First-principles data

HSEsol gives tetragonal Ba1 O6 Sr1 Ti1 Zr1 (P4_2/mmc) (remark: doubtful: it includes the strain energy of another functional's geometry) a total energy with respect to the F-43m-ordered phase of -2.003 meV per atom. r²SCAN predicts that LiCuS (P42/mmc) has a total energy with respect to the F-43m-ordered phase of 17.12 meV per atom. GGA-PBE gives orthorhombic titanium orthosilicate (TiSiO4) (Pmma) a total energy with respect to the F-43m-ordered phase of 17.28 meV per atom. HSEsol predicts that tetragonal Ba1 Hf1 O6 Sr1 Zr1 (P4_2/mmc) (remark: doubtful: it includes the strain energy of another functional's geometry) has a total energy with respect to the F-43m-ordered phase of 0.155 meV per atom. GGA-PBE gives tetragonal Cl6 Cs1 K1 Sn1 (P4/nmm) (remark: doubtful: it includes the strain energy of another functional's geometry) a total energy with respect to the F-43m-ordered phase of -3.419 meV per atom. GGA-PBE predicts that tetragonal Ba1 O6 Pb1 Sn1 Ti1 (P4_2/mmc) has a total energy with respect to the F-43m-ordered phase of 1.183 meV per atom. SevenNet-0 (machine-learned potential) predicts that cubic zirconium nitride fluoride (ZrNF) (P-43m) has a total energy with respect to the F-43m-ordered phase of -138.8 meV per atom. r²SCAN predicts that cubic Bi1 Lu1 Pt1 (P-43m) (remark: doubtful: it includes the strain energy of another functional's geometry) has a total energy with respect to the F-43m-ordered phase of 261.8 meV per atom. PW91 gives tetragonal Ba1 O6 Sc1 Sr1 Ta1 (P4_2/mmc) (remark: doubtful: it includes the strain energy of another functional's geometry) a total energy with respect to the F-43m-ordered phase of -1.708 meV per atom. revTPSS gives InAlSb2 (R3m) (remark: doubtful: it includes the strain energy of another functional's geometry) a total energy with respect to the F-43m-ordered phase of -0.007 meV per atom. revPBE gives tetragonal Cu1 Ga1 Si1 (P4/nmm) (remark: doubtful: it includes the strain energy of another functional's geometry) a total energy with respect to the F-43m-ordered phase of -27.42 meV per atom. LDA predicts that tetragonal Cs1 F6 K1 W1 (P4/nmm) has a total energy with respect to the F-43m-ordered phase of -14.63 meV per atom.